Calculations on Hf5ZrAl2C2 (Amm2) with r2SCAN+SOC (remark: doubtful: it includes the strain energy of another functional's geometry) yield an enthalpy of mixing ΔH_mix from the Cmcm end members Zr₃AlC and Hf₃AlC of 0.166 meV/atom.